Computed values

HSE06 hybrid DFT gives Pb5CdS6 [C2/m, No. 12] a theoretical lowest direct band-gap energy E_dir of 1.416 eV.